Calculated properties

crystal	symmetry	case	method	remark	result
W₃S₂Se₂Te₂	P3m1, No. 156	-1% biaxial strain parallel to (0001)	rev-vdW-DF2	-	energy relative to the unstrained cell 3.132 meV/atom; mean in-plane stress, positive in tension -2.256 GPa
ZnSnCl6	R-3	-1.5% biaxial strain in the (0001) plane	r²SCAN	-	energy relative to the unstrained cell 2.335 meV/atom; mean in-plane stress, positive in tension -0.904 GPa
H-type lanthanum disilicate	-	[010] axis strained uniaxially by -0.8%	MACE-MPA-0 (machine-learned potential)	-	energy relative to the unstrained cell 0.399 meV/atom; uniaxial stress, positive in tension -1.179 GPa
orthorhombic inverse perovskite Sr₃SiO	-	under +2.25% shear between [100] and [010]	PBEsol	-	energy relative to the unstrained cell 1.479 meV/atom; shear stress 0.839 GPa
K₂Cs₄SbP	P-6m2, No. 187	[0001] axis strained uniaxially by +2%	PET-OMAD-S+D3(BJ) (machine-learned potential)	-	energy relative to the unstrained cell 1.396 meV/atom; uniaxial stress, positive in tension 0.527 GPa
simple cubic silicon	-	+1.5% biaxial strain parallel to (001)	PBEsol	doubtful: the k-mesh, or the interpolation on it, may be too coarse	energy relative to the unstrained cell 7.280 meV/atom; mean in-plane stress, positive in tension 4.165 GPa
Y₄N₂STe₂	C2/m, No. 12	[001] axis strained uniaxially by +1.6%	PBEsol	-	energy relative to the unstrained cell 0.579 meV/atom; uniaxial stress, positive in tension 0.584 GPa
BaGe₂As₂	P4₂mc, No. 105	under +3% shear between [001] and [100]	PBEsol	-	energy relative to the unstrained cell 2.284 meV/atom; shear stress 0.927 GPa
PoSe₂	R-3m, No. 166	[1-100] axis strained uniaxially by +2%	r2SCAN+rVV10	-	energy relative to the unstrained cell 2.280 meV/atom; uniaxial stress, positive in tension 1.278 GPa
HgCd3Se2Te2	R3m	-1% biaxial strain in the (10-10) plane	r²SCAN	-	energy relative to the unstrained cell 1.471 meV/atom; mean in-plane stress, positive in tension -0.647 GPa
α-lead dioxide	Pbcn, No. 60	[001] axis strained uniaxially by +1.6%	PET-OMAD-S (machine-learned potential)	-	energy relative to the unstrained cell 1.214 meV/atom; uniaxial stress, positive in tension 1.728 GPa
Ta₃NaK₂O₉	P-3m1, No. 164	-1.6% biaxial strain parallel to (0001)	r²SCAN	-	energy relative to the unstrained cell 7.853 meV/atom; mean in-plane stress, positive in tension -6.072 GPa
Cd₃Mg₃S₄Se₂	P3m1, No. 156	-1.5% biaxial strain parallel to (0001)	PET-OMat-S (machine-learned potential)	-	energy relative to the unstrained cell 3.077 meV/atom; mean in-plane stress, positive in tension -1.291 GPa
AlGa₂As₃	I-4m2, No. 119	+2.4% biaxial strain parallel to (001)	GFN1-xTB (tight binding)	-	energy relative to the unstrained cell 6.163 meV/atom; mean in-plane stress, positive in tension 1.684 GPa
Pt2CuAl	P2/m	+2% uniaxial strain along [001]	MACE-MPA-0 (machine-learned potential)	-	energy relative to the unstrained cell 2.464 meV/atom; uniaxial stress, positive in tension 2.732 GPa
HfGa₂MgO₆	R3, No. 146	[0001] axis strained uniaxially by +3%	MACE-MPA-0+D3(BJ) (machine-learned potential)	-	energy relative to the unstrained cell 6.184 meV/atom; uniaxial stress, positive in tension 6.299 GPa
Ga₅CoU	P4/mmm, No. 123	[001] axis strained uniaxially by +3%	PET-OMat-S (machine-learned potential)	-	energy relative to the unstrained cell 6.232 meV/atom; uniaxial stress, positive in tension 3.725 GPa
PX-phase lead titanate	-	[001] axis strained uniaxially by -1.2%	MACE-MPA-0 (machine-learned potential)	-	energy relative to the unstrained cell 0.857 meV/atom; uniaxial stress, positive in tension -1.471 GPa
beta-molybdenum monoboride	Cmcm, No. 63	+1.6% [010] uniaxial strain, lateral dimensions fixed	PBEsol	-	energy relative to the unstrained cell 4.000 meV/atom; uniaxial stress, positive in tension 8.091 GPa
CuPdTi₂Hf₂	Cmmm, No. 65	-2.4% biaxial strain parallel to (001)	CHGNet 0.3.0 (machine-learned potential)	doubtful: it relaxed to a cell whose proportions differ from the given one's by over 8%	energy relative to the unstrained cell 4.168 meV/atom; mean in-plane stress, positive in tension -1.756 GPa
thortveitite-type indium germanate	-	(100) plane strained biaxially by -3.6%, remaining dimensions unchanged	vdW-DF-cx	-	energy relative to the unstrained cell 30.11 meV/atom; mean in-plane stress, positive in tension -10.90 GPa
Ag₃PO₄ (silver phosphate)	P-43n, No. 218	+1.5% biaxial strain parallel to (001)	MACE-MPA-0+D3(BJ) (machine-learned potential)	-	energy relative to the unstrained cell 1.638 meV/atom; mean in-plane stress, positive in tension 1.268 GPa
L12 Pt₃Fe	-	-1.6% biaxial strain parallel to (001)	MEAM (force field)	not the ground state	energy relative to the unstrained cell 5.840 meV/atom; mean in-plane stress, positive in tension -4.315 GPa
PbGeSeO₆	P312, No. 149	[0001] axis strained uniaxially by +0.75%	r²SCAN	-	energy relative to the unstrained cell 0.179 meV/atom; uniaxial stress, positive in tension 0.940 GPa